Computed values

We ran vdW-DF3-opt1 on SrSb4O6Br2 [I4/mmm] (biaxially strained by +0.75% in the (001) plane) and found that its elastic strain energy is 1.036 meV atom⁻¹ and its avg. in-plane stress (+ = tension) is 1.350 GPa. When CoB [Pnma] (+1.5% biaxial strain in (100), no Poisson relaxation) is calculated with PET-MAD-S 1.6 (machine-learned potential), the elastic strain energy is 6.997 meV atom⁻¹ and the avg. in-plane stress (+ = tension) is 9.673 GPa. We ran PET-OMat-S (machine-learned potential) on AgLa4S7 [C2/m] (+2.4% biaxial strain in (010), no Poisson relaxation) and found that its elastic strain energy is 10.93 meV atom⁻¹ and its avg. in-plane stress (+ = tension) is 2.701 GPa. We ran PET-OMat-S (machine-learned potential) on ZrFe4Hf [F-43m] (uniaxially strained by -1% along [001]) and found that its elastic strain energy is 0.633 meV atom⁻¹ and its σ_uniaxial (tensile > 0) is -1.415 GPa. When Fe3CrLi4O8 [P2/m] (biaxially strained by -2.4% in the (001) plane) is calculated with CHGNet 0.3.0 (machine-learned potential), the elastic strain energy is 8.488 meV atom⁻¹ and the avg. in-plane stress (+ = tension) is -6.106 GPa. We ran rev-vdW-DF2 on GeAs2Te4 [R-3m] (+1% biaxial strain in the (0001) plane, other dimensions held) and found that its elastic strain energy is 1.917 meV atom⁻¹ and its avg. in-plane stress (+ = tension) is 1.110 GPa. When CoFeCr6B4 [Amm2] (+1.6% biaxial strain in (001), no Poisson relaxation) is calculated with PET-OMat-S (machine-learned potential), the elastic strain energy is 8.680 meV atom⁻¹ and the avg. in-plane stress (+ = tension) is 9.056 GPa. When delafossite CuScO2 [R-3m] (+4.5% biaxial strain in (0001), no Poisson relaxation) is calculated with CHGNet 0.3.0 (machine-learned potential), the elastic strain energy is 34.06 meV atom⁻¹ and the avg. in-plane stress (+ = tension) is 8.756 GPa. When AlPt3 [Pm-3m] (biaxially strained by +1.6% in the (110) plane) is calculated with SevenNet-0 (machine-learned potential), the elastic strain energy is 5.838 meV atom⁻¹ and the avg. in-plane stress (+ = tension) is 3.932 GPa. We ran PBEsol on Be4Cd2Se3Te3 [P3m1] (biaxially strained by +0.8% in the (0001) plane) and found that its elastic strain energy is 0.882 meV atom⁻¹ and its avg. in-plane stress (+ = tension) is 0.838 GPa. When Pb7S5Se2 [C2/m] (+1.5% biaxial strain in the (001) plane) is calculated with r2SCAN, the elastic strain energy is 3.532 meV atom⁻¹ and the avg. in-plane stress (+ = tension) is 1.355 GPa. When VSe [P63/mmc] (+2.4% biaxial strain in (10-10), no Poisson relaxation) is calculated with MACE-MPA-0 (machine-learned potential) (remark: not the ground state), the elastic strain energy is 9.858 meV atom⁻¹ and the avg. in-plane stress (+ = tension) is 3.490 GPa.